Computed values

Sc2Co3Si [P63/mmc], (10-10) surface, 12.9 Å film by GGA-PBEsol -> surface energy γ 2.36 J m⁻²
CaPd2Au4 [I4/mmm] by r²SCAN -> lattice parameter along the a axis 6.933 Å, c-axis lattice parameter 5.396 Å, density 13.33 g/cm^3, mean nearest-neighbour distance 2.781 Å, mean bond length at the Pd site for 10-fold coordination 2.811 Å
ZrSc3N4 [Pm-3m], P substituting for N (next to 6 Sc), 1 in 16 by PET-OMat-S (machine-learned potential) -> substitution energy 2.99 eV
WFePt2 [I4/mmm], (100) surface, 5.7 Å film by r²SCAN -> electron work function 5.07 eV
lithium azide (LiN3) [C2/m] by GGA-PBEsol -> calculated electronic band gap 3.69 eV
La3Ni2N3P2 [I4/mmm], (100) surface, 3.8 Å film by vdW-DF3-opt2 (remark: doubtful: it includes the strain energy of another functional's geometry) -> surface energy γ 1.36 J m⁻²
Hf2RuRh [P4/mmm] by MACE-MPA-0 (machine-learned potential) -> elastic stiffness coefficient c44 54.74 GPa, Poisson's ratio from the Hill-averaged bulk and shear moduli 0.354, vL (polycrystal) 4.240 km s⁻¹, S-wave velocity of the polycrystalline material 2.015 km s⁻¹, θD from the mean sound velocity 261.1 K
Nb4Mo3Rh [Pmmm], W substituting for Mo (14-fold site), 1 in 12 by GGA-PBEsol -> DOS near EF (about ±0.4 eV) 0.678 states/eV per atom
Lu3Te2SeH3 [R32] by GGA-PBEsol -> volume per atom 16.8 Å³ per atom
AgTaO3 [P4/mbm], (101) surface, 8.0 Å film by HSE -> electron affinity χ 3.56 eV
PbSnSTe [P21/m], (010) surface, 4.3 Å film by HSE12 -> calculated smallest valence-to-conduction band gap at the same k-point 2.132 eV
Cd5HgSe4Te2 [Cm] by r²SCAN -> calculated largest Eg near the Fermi energy 0.550 eV, calculated energy of the lowest unoccupied state relative to the highest occupied state 0.550 eV
La4Ga3Sn [Pmm2], Cd_Ga center (site 1 of 3), 1 in 12 by GGA-PBEsol -> substitution energy 0.91 eV
ScPt2Zn [P4/mmm] by OFR2 -> DOS near EF (about ±0.2 eV) 0.265 states/eV per atom, average electron speed at the Fermi level 7.925 10⁵ m/s
RuSn [Pm-3m], (110) surface, 9.0 Å film by vdW-DF3-opt1 (remark: doubtful) -> electron work function 4.80 eV
SrCa3Ir2Au2In8 [Cm] by HISS -> calculated electronic band gap 0.00 eV
4H-SnS2 [P63mc], Li substituting for Sn, 1 in 8 by rVV10 (remark: doubtful: the moment doesn't fit the electron count, so bands are partly filled on this k-mesh) -> net spin magnetic moment per cell 2.375 μB, largest atomic spin magnetic moment 0.314 μB
Zr5TaCoGa2 [Cm], close pair by HSE (remark: doubtful: it includes the strain energy of another functional's geometry) -> E(pair) − E(isolated defects) 0.285 eV
WTiO4 [Pmc21] by OFR2 (remark: doubtful: it includes the strain energy of another functional's geometry) -> ΔHf -2.31 eV atom⁻¹
Y2Sb, film, in (001) orientation,, about 8 Å thick by r²SCAN -> DOS near EF (about ±0.2 eV) 0.818 states/eV per atom
Rb4K2Fe2O5 [Cm], v_O^0 center (site 3 of 3), 26-atom cell by r2SCAN+rVV10 -> calculated largest Eg near the Fermi energy 0.598 eV, calculated energy of the lowest unoccupied state relative to the highest occupied state 0.560 eV
MoWRe2S4Te4 [Cm] by rVV10 -> DOS near EF (about ±0.4 eV) 0.282 states/eV per atom, mixing enthalpy with respect to Cm MoReS2Te2 and Cm WReS2Te2 0.492 meV per atom
Ti2TaW2N5 [P3m1], P_N center (next to 3 Ta and 3 Ti), 1 in 20 by r²SCAN -> substitution energy 3.48 eV
Cr3Si-type Ti3Pt, Bi_Ti center, 1 in 24 by r²SCAN -> lattice parameter along the a axis 5.053 Å, average nearest-neighbor distance at the 14-coordinate dopant site 3.011 Å, ΔV/V (per-atom volumes) 1.820 %